Calculated properties

| Compound | Space group | Case | Theory | Remark | Surface energy per unit area [J m⁻²] |
|---|---|---|---|---|---|
| wurtzite InN | P63mc | (11-20) surface, 3.5 Å film | PET-MAD-S 1.6 (machine-learned potential) | - | 1.27 |
| YScInN3 | P3m1 | (11-20) surface, 8.4 Å film | DFT-PBE | - | 1.97 |
| LiCoAs (lithium cobalt arsenide) | P4/nmm, No. 129 | (001) surface plane, 18.2-Å-thick slab | DFT-r2SCAN | - | 0.43 |
| rhenium ditelluride (110) | Pa3̄, No. 205 | 9.2-Å-thick slab | DFT-PBE | doubtful: it includes the strain energy of another functional's geometry | 0.68 |